With PET-OMAD-S (machine-learned potential), we obtain for Ca2SnTe3 (Immm) (-2% uniaxial strain along [010]) an energy relative to the unstrained cell of 4.432 meV/atom and a uniaxial stress, positive in tension of -2.348 GPa.
Calculations on L12 ScRh3 (on the lattice of TaRh3) with HSE06 (remark: without LO-TO splitting) yield a highest zone-center phonon frequency of 257 cm-1.
With HSE06, we obtain for WSnS2Te2 (C2, #5) a formation energy of -0.2 eV/atom.
With optB86b-vdW, we obtain for TiGe3Te8 (P2) (remark: doubtful: it includes the strain energy of another functional's geometry) an energy of mixing from GeTe2 and TiTe2 in the Pbcn structure of 22.48 meV/atom.
With HSE03, we obtain for Sr2PdAgN (P4/mmm, #123) a volume of 23 Å³/atom.
Calculations on Fe8B3C (P422, #89) with SevenNet-l3i5 (machine-learned potential) yield a formation energy of -0.2 eV/atom.
With HSE06, we obtain for Ta3AuZn2 (P4/mmm, #123) (remark: without LO-TO splitting) a highest zone-center phonon frequency of 232 cm-1.
With GFN1-xTB (tight binding), we obtain for ordered Si0.125Ge0.875 (P-4m2, #115) (at 2 GPa) (remark: without LO-TO splitting) a highest zone-center phonon frequency of 330 cm-1.
Calculations on ordered Zr0.5Ti0.5F3 (Fm-3m, #225) with r²SCAN (remark: not the ground state) yield a density of states within about 0.4 eV of the Fermi level of 0.436 states/eV per atom, a spin polarisation near the Fermi level of 99.56 % and a largest spin moment on one atom of 1.305 μB.
With PBEsol+DMFT, we obtain for BaAuNiAs2 (I-4m2, #119) a theoretical band gap of 0.0 eV.
With PET-OMat-S (machine-learned potential), we obtain for LuZnPO (R-3m, #166) a lowest optical phonon at the zone centre (negative if imaginary) of 80.43 cm⁻¹, a mean lattice thermal conductivity at 300 K of 4.138 W/(m K), a lattice thermal conductivity across the c axis at 300 K of 5.010 W/(m K), a lattice thermal conductivity along the c axis at 300 K of 2.394 W/(m K) and a mean lattice thermal conductivity at 300 K with a single isotope of each element of 4.189 W/(m K).
With PBEsol, we obtain for ordered Fe3Al0.5Ga0.5Si2 (I4/mmm, #139) a bulk modulus of 240 GPa.
Calculations on CoAuCu (P3m1) with PBEsol+SOC yield a density of states within about 0.2 eV of the Fermi level of 0.967 states/eV per atom, a largest spin moment on one atom of 1.727 μB and a largest orbital moment on one atom, in size of 0.111 μB.
With r²SCAN, we obtain for GaAlBiSb (Cc, #9) a formation energy of -0.1 eV/atom.
Calculations on MgAu2Sn (P4/mmm, #123) with PET-OMAD-S (machine-learned potential) yield a lowest optical phonon at the zone centre (negative if imaginary) of 23.73 cm⁻¹.
With RPA@r2SCAN, we obtain for NbPt (P4/mmm, #123) a formation energy of -0.7 eV/atom.
Calculations on Cs3AgMoWO8 (P3m1) with HSE06 (remark: without LO-TO splitting) yield a highest zone-center phonon frequency of 961 cm-1.
Calculations on MnAlH6 (R-3, #148) with PBEsol (remark: without LO-TO splitting) yield a highest zone-center phonon frequency of 1849 cm-1.
With rMS-RPBEl, we obtain for MoOBr2I2 (C2/m) a density of states within about 0.2 eV of the Fermi level of 0.293 states/eV per atom.
Calculations on TiIrCu (Cmcm, #63) (at 5 GPa) with PET-OMAD-S (machine-learned potential) yield a lowest optical phonon at the zone centre (negative if imaginary) of 37.66 cm⁻¹.
With PBEsol, we obtain for AuSnSb (F-43m, #216) (remark: doubtful) a density of states within about 0.4 eV of the Fermi level of 0.335 states/eV per atom.
Calculations on Sc3PtZn3Si2 (P-62m, #189) with BEEF-vdW yield a formation energy of -0.7 eV/atom.
With rVV10, we obtain for RhBr3 (C2/m, #12) (at 1 GPa) a lowest optical phonon at the zone centre (negative if imaginary) of 71.80 cm⁻¹.
With PBEsol, we obtain for ordered W0.5Mo0.5Ni (Pm, #6) a density of states within about 0.2 eV of the Fermi level of 0.884 states/eV per atom, a shear modulus (Hill average) of 82.38 GPa, a Young's modulus (Hill average) of 224.7 GPa, a Drude plasma energy (mean over directions) of 5.493 eV, a resistivity times mean free path, ρλ (mean over directions) of 7.402 10⁻¹⁶ Ω m² and a Poisson's ratio (Hill average) of 0.364.